Calculated properties

Within r2SCAN+rVV10, the ligand transfer F* + BCl3 → Cl* + BFCl2, which hands Cl to a top Al atom (originally bonded to 5 F) on α-phase AlF$_3$(11-20) (surface unit cell of 1.39 nm²) is found to have an atomic charge of the reacting Al atom at the transition state from Bader analysis of 2.62 e, an atomic charge of the reacting F atom at the transition state from Bader analysis of -0.88 e, an atomic charge of the reacting B atom at the transition state from Bader analysis of 2.23 e and an atomic charge of the reacting Cl atom at the transition state from Bader analysis of -0.72 e.